Computed values

Within r²SCAN, STO [Pm-3m] (Pm-3m perovskite, shear plane (110), shear direction [1-10], all other stresses zero) (remark: not checked against measurements; in r2SCAN the structure is unstable, or nearly so, even before it's strained; earlier instabilities weren't tested) is found to have an engineering shear strain at the peak stress of 31.5 %.
The O_{N}-F_{O} associate in sinoite (disilicon dinitride oxide) (most favourable atomic arrangement for each defect charge) was studied in HSE (remark: not checked against measurements), where its relaxation volume (charge 0) equals -3.1 Å³, its slope of the formation energy with tensile biaxial strain in the (001) plane (charge 0) equals 87 meV/% and its slope of the formation energy with tensile strain under uniaxial stress along [100] (charge 0) equals 118 meV/%.
Within HSE, Ga on Si's site in β-Si3N4 [P63/m] (remark: the host's gap may be too narrow; not checked against measurements) is found to have a transition level above valence band (0/-1) of 0.65 eV and a transition level below conduction band (0/-1) of 5.12 eV.
Within ωB97X-D3(BJ), gaseous RhCp(C2Me2)(CO)⁻ (doublet, rearranged, anion of: (2-butyne)(carbonyl)(cyclopentadienyl)rhodium) is found to have a zero-point energy of 4.779 eV.
An O atom (bonded to 1 Ga and 2 Zn; 3.55 Å from the defect) at interstitial H (charge -1; as a hydroxyl; nearest metals Ga at 2.4 Å, Ga at 2.5 Å, Ga at 2.5 Å, Ga at 2.7 Å and In at 3.3 Å) in amorphous InGaZnO_x (In/Ga/Zn molar ratio 1/3/2) was studied in r²SCAN (remark: such values missed their lab check; a learned potential made the glass; it may ionize in a larger cell; metals trap two of the electrons, and in HSE06 such forms are almost never as stable as charge +1), where its quadrupole coupling C_Q of ¹⁷O equals 5.30 MHz and its field-gradient asymmetry η equals 0.07.
Within scalar-relativistic r2SCAN, an isolated pair of neutral B and Sr atoms (lowest electronic state found, the interaction energy over the bare nuclei's repulsion) (remark: not checked against measurements) is found to have a screening function (1.5 Å apart) of 0.00300, a screening function (1.6 Å apart) of 0.00213, a screening function (1.8 Å apart) of 0.000821, a screening function (2 Å apart) of -0.000301 and a screening function (2.2 Å apart) of -0.000979.
gallium(III) nitride [P63mc] (wurtzite, [0001] tension at a fixed hydrostatic pressure of 4 GPa, other stress components relaxed, stress and strain relative to the hydrostatic state) was studied in RPBE, where its true tensile stress (at 13.8% tensile strain) equals 30.9 GPa, its true tensile stress (at 15% tensile strain) equals 30.8 GPa, its true tensile stress (at 15.6% tensile strain) equals 29.9 GPa, its true tensile stress (at 16.2% tensile strain) equals 29.1 GPa and its true tensile stress (at 17.5% tensile strain) equals 26.4 GPa.
Within optB88-vdW//rev-vdW-DF2, the surface reaction Co(CH2CHCH2)(ads) + H(ads) → Co(ads) + CH3CHCH2(ads) on Co(0001) (remark: the same calculation in rev-vdW-DF2 missed its lab check) is found to have an activation barrier from the separately adsorbed reactants of 1.11 eV.
Within LAK on r2SCAN+rVV10 geometries, 2H-MoS2 (space group P63/mmc) doped with 2.3×10²¹ cm⁻³ vanadium occupying 12.5% of the molybdenum sites (layered crystal in bulk form, neutral dopant superlattice, r2SCAN+rVV10 cell parameters of the undoped host, SOC excluded) (remark: not checked against measurements; the band is ill-defined at some k-points) is found to have a band velocity relative to the undoped band's (corrected for the array's band folding, at the Fermi surface) of 1, a spectral weight kept by the unfolded band (at the Fermi surface) of 76 %, a share of the band on V (at the Fermi surface) of 6.1 % and a share of the band on the replaced atom before doping (at the Fermi surface) of 7.9 %.
a free-standing (100) slab of antipolar orthorhombic (Pbca) HfO2 with 6 cation layers (10.0 × 5.2 × 5.0 Å cell setting, -1.5% equibiaxial strain, adsorbate-free) was studied in HSE06 on r2SCAN+rVV10 geometries (remark: not checked against measurements), where its surface energy (mean of both faces, relative to the equally strained crystal) equals 2.0 J/m², its energy relative to the bulk monoclinic (P21/c) phase without strain equals 616.3 meV per cation, its energy of the equally strained crystal that it was cut from relative to the bulk monoclinic (P21/c) phase without strain equals 80.5 meV per cation and its magnitude of the difference between its faces' vacuum levels equals 0.35 eV.
non-polar orthorhombic (Pbcn) HfO2 with V on 12.5% of the cation sites and charge-compensating vacancies on 3.12% of the cation sites (no applied stress, one SQS realization with cell contents Hf27V4O64) was studied in r2SCAN+rVV10, where its volume per cation site equals 35.40 Å³.
SiH2Br2 adsorbed on Si-terminated Mo3Si(110) was studied in detailed balance with unit sticking on rev-vdW-DF2 (remark: this method missed its lab check on binding energies; some starts fell apart, so it may be short-lived), where its log10 of the desorption rate constant in s⁻¹ (200 °C) equals -0.4, its log10 of the desorption rate constant in s⁻¹ (300 °C) equals 2.6 and its log10 of the desorption rate constant in s⁻¹ (400 °C) equals 4.7.
Within scalar-relativistic MP2, a two-atom system of uncharged Ca and Ge in free space (lowest state found, E(AB) − E(A) − E(B)) (remark: not checked against measurements) is found to have an interaction energy (0.2 Å apart) of 11720.5 eV, an interaction energy (0.25 Å apart) of 7143.4 eV, an interaction energy (0.3 Å apart) of 4622.2 eV, an interaction energy (0.35 Å apart) of 3162.8 eV, an interaction energy (0.4 Å apart) of 2267.8 eV and an interaction energy (0.45 Å apart) of 1652.5 eV.
Within HSE, wurtzite Al0.67Sc0.33N with Ga on 33.3% of the cation sites (stress-free, one quasi-random Sc16Al16Ga16N48 cell) (remark: the same calculation in r2SCAN+rVV10 missed its lab check) is found to have an electromechanical coupling kt² of 14.0 %.
the AbA-CaC-AbA polytype of 3-layer WSe2 (stacking listed bottom to top, anions in uppercase, symmetric dual-gate doping, electronic temperature 300 K, fixed atomic positions) was studied in r2SCAN+rVV10 (remark: not checked against measurements), where its share of the carriers on layer 1 from the bottom with 1×10¹³ electrons per cm² equals 0.25, its share of the carriers on layer 2 from the bottom with 1×10¹³ electrons per cm² equals 0.51, its share of the carriers on layer 3 from the bottom with 1×10¹³ electrons per cm² equals 0.25, its share of the carriers on layer 1 from the bottom with 3×10¹³ electrons per cm² equals 0.28, its share of the carriers on layer 2 from the bottom with 3×10¹³ electrons per cm² equals 0.43 and its share of the carriers on layer 3 from the bottom with 3×10¹³ electrons per cm² equals 0.28.
Within HISS, an O vacancy with added 2 H near the interface of amorphous Al2O3 on bixbyite In2O3(001) (0.0 Å into the bixbyite In2O3 from interface 1) (remark: one site in one model; the passivant doesn't stay bonded at the defect; a nearby site is lower; a lower state of another sort isn't counted; its depth differs with its charge; not checked against measurements) is found to have a binding energy (positive if bound) relative to 2 free H atoms (Fermi level at the VBM of bixbyite In2O3) of 10.01 eV and a binding energy (positive if bound) relative to 2 free H atoms (Fermi level at mid-gap of bixbyite In2O3) of 6.46 eV.
Ta_{i} in 4H-silicon carbide (4H polytype, charge 0, spin 1/2, about C3v symmetry, nucleus: Ta with 6 C at 2.19 to 2.36 Å and 6 Si at 2.25 to 2.48 Å, part of the defect and with the most spin) was studied in PBEsol on HSE06 geometries, where its net spin on the atom (in its Voronoi cell) equals 0.327 electrons.
An O atom (bonded to 1 In and 2 Ga; 2.76 Å from the defect) at an O vacancy holding one H (charge +1; as H on metal; the missing O was bonded to 1 In and 2 Ga; nearest metals Ga at 1.7 Å, In at 2.0 Å, Ga at 2.8 Å, Ga at 2.9 Å and Ga at 3.3 Å) in amorphous InGaZnO_x (In/Ga/Zn molar ratio 2/3/1) was studied in r²SCAN (remark: not checked against measurements; a learned potential made the glass; without the cell's charged background, about 0.2 eV higher per unit of positive charge; with the core hole its sign may differ), where its initial-state O 1s binding-energy shift (relative to its element's mean in the defect-free film) equals 0.05 eV and its initial-state O 1s binding-energy shift (relative to the same atom without the defect) equals -0.02 eV.
A substitutional vanadium dopant in diamond (carbon) (charge-neutral, 1 unpaired spin) was studied in r2SCAN + T-matrix (remark: not checked against measurements; leaves out scattering by the defect's spin or reorientation; rough, as its electronic state depends on the k-points), where its resonant phonon-scattering frequency equals 5.9 THz.
Within rev-vdW-DF2//r2SCAN+rVV10, the reaction Sb (adatom) + As (top layer) → Sb (top layer) + As (adatom) (an adatom's exchange into the top layer) on clean Si(001)-2×1, with its top layer of As (2.36 nm² cell) (remark: not checked against measurements) is found to have a reaction energy of 1.12 eV and a reaction energy (to the product, at the best site found) of 0.35 eV.
Within ωB97X-D3(BJ), the gas-phase reaction HfCp2Cl2 + HOSiH2OSiH2OH → Hf(OSiH2OSiH2OH)Cp2Cl + HCl (second reactant: a molecular model of a pair of neighbouring silanols; surface modeled: silica) is found to have a Hf-Cl distance (reacting bond in the first reactant) of 2.41 Å, a Hf-Cl Mayer bond order (reacting bond in the first reactant) of 1.03, a Hirshfeld charge on the Hf in the first reactant of 0.51 e, a H-O distance (shorter reacting bond in the second reactant) of 0.96 Å, a H-O Mayer bond order (shorter reacting bond in the second reactant) of 0.94 and a H-O distance (longer reacting bond in the second reactant) of 0.97 Å.
C on Hf's site in HfZrO4 [P21] (an ordered alloy) was studied in G0W0@r2SCAN + r2SCAN relaxation energies (remark: the host's gap may be too narrow; the carriers probably lie mostly on the host's atoms; not converged with the cell's size; not checked against measurements), where its transition level above valence band (0/-2) equals 4.28 eV.
the gas-phase reaction AlH2Cl → AlH2 + Cl was studied in a collision-limit estimate on ωB97M(2)//PBE0-D3(BJ) (remark: not checked against measurements), where its log10 of an upper bound on the high-pressure rate constant in s⁻¹ (200 °C) equals -38.9, its log10 of an upper bound on the high-pressure rate constant in s⁻¹ (300 °C) equals -29.3 and its log10 of an upper bound on the high-pressure rate constant in s⁻¹ (400 °C) equals -22.5.
a two-atom system of uncharged Be and Lu in free space (energies in the center-of-mass system, collision at zero impact parameter, lowest state found) was studied in scalar-relativistic PBE0 (remark: not checked against measurements), where its distance of closest approach (at 1 eV) equals 1.929 Å, its distance of closest approach (at 3 eV) equals 1.715 Å, its distance of closest approach (at 10 eV) equals 1.343 Å, its distance of closest approach (at 30 eV) equals 1.060 Å, its distance of closest approach (at 100 eV) equals 0.793 Å and its distance of closest approach (at 300 eV) equals 0.572 Å.